DFT results

| Formula | Symmetry | System | Functional | Electron effective mass [m_0] |
|---|---|---|---|---|
| orthorhombic ZrSi$_2$O$_6$ | C222 | (001) biaxial strain, ε = -1.2% | DFT (PBEsol) | 0.62 |
| monoclinic TiMoN$_2$O$_2$ | C2/m | (010) biaxial strain, ε = +1% | DFT (PBEsol) | 0.85 |